Simulation summary

r2SCAN+rVV10 shifted to the HSE06 gap run on rhombohedral lead magnesium chloride PbMg3Cl8 [R-3m] finished: ordinary refractive index at 589 nm = 1.87, refractive index nc at 589 nm = 1.80
r2SCAN+rVV10 shifted to the HSE06 gap run on tetragonal P4O6S4 [I-4c2] finished: ordinary refractive index at 589 nm = 1.84, refractive index nc at 589 nm = 1.85